DFT results

According to optB88-vdW, rutile ruthenium dioxide has a density of states within about 0.4 eV of the Fermi level of 0.671 states/eV per atom.